{"formula": "Ge₆STe₅", "sg": "C2/m", "xc": "HSE06", "computed smallest direct gap [eV]": 0.405}